LiLuF₄ [P2/c]; DFT (PBEsol) (remark: without LO-TO splitting); highest-frequency Γ mode without LO–TO splitting: 471 cm^-1
TaNb₂W₄Ti [R3̄m]; GAM; V/N: 16.7 Å³/atom
SrCuMnGe₂ [I4̄m2]; DFT-LDA; atomic orbital magnetic moment (most magnetic element): 0.019 μ_B; Hill-averaged Poisson ratio: 0.251; v_L (polycrystal): 4.745 km/s; polycrystalline transverse sound velocity: 2.736 km/s; elastic-constant Debye temperature T_D: 347.4 K
Mo₃S₂Se₄ [Cm], +2.25% (001) biaxial strain, out-of-plane dimension fixed; rev-vdW-DF2; strain energy per atom: 7.100 meV/atom; direction-averaged in-plane stress σ_ip (positive for tension): 2.608 GPa
RuGe₂ [Cmce]; PET-OMat-S (machine-learned potential); lowest zone-centre optic mode frequency (negative when imaginary): 57.21 cm^-1
Na₂SnBr₄ [Cmmm]; r2SCAN meta-GGA; theoretical energy band gap: 2.96 eV
Cs₂U₂O₇ [C2/m], (001)-plane biaxial strain: +1.5%; B3PW91; theoretical smallest direct gap: 3.747 eV
CaIn₂Te₄ [I422], (001)-plane biaxial strain: -1.5%; DFT (PBEsol); theoretical energy band gap: 0.59 eV
NiIr2Si2 [P-3m1]; PBEsol+DMFT; largest persistent d-electron local moment in the paramagnet: 0.092 μ_B; largest instantaneous d-shell moment m_inst: 0.982 μ_B; quasiparticle mass enhancement 1/Z: 1.113
PbSnZn₂Te₄ [C2/m]; MS-PBEl (remark: doubtful: it includes the strain energy of another functional's geometry); E_form: -0.20 eV per atom
ordered CuScSi₀.₅Ge₀.₅Se₄ [C2]; HSE06 hybrid DFT; theoretical energy band gap: 2.03 eV
Ta₂Co₂AlAs [Fdd2]; MACE-MPA-0 (machine-learned potential); V/N: 15.7 Å³/atom
Mg₄Au₃Al [R3̄m]; DFT (PBEsol); E_form: -0.45 eV per atom
ordered SnCdSe₀.₅Te₁.₅ [I4/mmm]; DFT (PBEsol); V/N: 27.8 Å³/atom
Ta₂Ti₃C₂N₃ [P3m1]; vdW-DF3-opt2; theoretical energy band gap: 0.00 eV
MnPt2Ga [Fm-3m]; AM05 (remark: doubtful: it includes the strain energy of another functional's geometry); E_form: -0.42 eV per atom
Pd₈Ni₃Pt [P1]; DFT (PBEsol); V/N: 13.8 Å³/atom
LiAlSn₂O₆ [Pmm2]; r2SCAN meta-GGA; V/N: 12.1 Å³/atom
PdGaSn [R3m]; MS-PBEl; electronic DOS in a window of about ±0.2 eV centered on the Fermi energy: 0.400 states/eV per atom; ⟨v_F⟩: 7.637 10⁵ m/s
GeBi2Se2Te2 [R-3m], at 4 GPa; HSE06 hybrid DFT; electronic DOS in a window of about ±0.2 eV centered on the Fermi energy: 0.396 states/eV per atom
ordered Cu₃VS₂Te₀.₅Se₁.₅ [Cm], (001)-plane biaxial strain: +1%; HSE06 hybrid DFT; theoretical smallest direct gap: 1.805 eV
gamma TiAl, +2.25% strain along [110], no Poisson relaxation; r2SCAN+rVV10; theoretical energy band gap: 0.00 eV [measured: unstrained TiAl (phase not stated): band gap = 0 eV (metallic, no gap)]
V6SnSi [Pm-3]; SevenNet-0 (machine-learned potential); VRH shear modulus G: 52.77 GPa; Young's modulus (Voigt–Reuss–Hill average): 143.1 GPa; elastic stiffness coefficient c11: 231.3 GPa; elastic stiffness coefficient c12: 131.7 GPa; elastic stiffness coefficient c44: 54.87 GPa; Hill-averaged Poisson ratio: 0.355
ordered Ga₀.₅Al₀.₅BAs₂ [Ima2]; TPSSh; theoretical energy band gap: 1.09 eV